Simulation summary

Q: What does r²SCAN give for polar orthorhombic (Pca21) ZrO2 with In on 6.25% of the cation sites and compensating vacancies on 1.56% of the O sites ((111) film, biaxial strain ε = -2%, one Zr30In2O63 quasirandom cell, lowest-lying unconstrained +P to −P path found, 32 f.u.) (remark: not checked against measurements)?
A: The polarisation switching barrier is 16.3 meV per formula unit.

Q: What does transition-state theory on r2SCAN+rVV10 give for the reaction O-H* + AlMe2(OiPr) → O-AlMe(OiPr)* + CH4 (first ligand exchange) on hydroxylated monoclinic HfO2(-111), with 2.3 terminal OH, 2.3 bridging OH and 2.3 H2O per nm² (1.31 nm² cell) (remark: this method missed its lab check on barriers; other bonds change too)?
A: The log10 k_ads→TS (k in s⁻¹) at 100 °C is 4.8, the log10 k_ads→TS (k in s⁻¹) at 200 °C is 6.5, the log10 k_ads→TS (k in s⁻¹) at 300 °C is 7.5 and the log10 k_ads→TS (k in s⁻¹) at 400 °C is 8.3.